Computed values

1. antipolar orthorhombic Pbca ZrO2 with an yttrium cation fraction of 6.25% and a compensating oxygen-vacancy concentration of 1.56% of O sites, in-plane lattice fixed to the polar phase's (111) plane at +3% biaxial strain, most stable orientation of this phase, one Zr30Y2O63 special quasirandom structure: r2SCAN+rVV10 mean Bader charge of Y 2.25 e, mean Bader charge of Zr 2.69 e, mean Bader charge of O -1.35 e
2. interstitial Ru in amorphous Ta3N5, charge state q = 0, lowest-energy site per supercell, averaged over supercells: r²SCAN (remark: this method missed its lab check; a learned potential made the glass; charge or spin leaves the guest in some cells) distance from Ru to its nearest atom 2.04 Å
3. surface reaction CH3N(CH)CH2(ads) + O(ads) → CH3N(CH)CH(ads) + OH(ads) on Mo(110): rev-vdW-DF2 (remark: not checked against measurements) reaction energy (each species adsorbed separately) 0.75 eV
4. an isolated pair of neutral Nb and Bi atoms, lowest electronic state found, the interaction energy over the bare nuclei's repulsion: scalar-relativistic r2SCAN (remark: not checked against measurements) screening function (0.9 Å apart) 0.00865, screening function (1 Å apart) 0.00614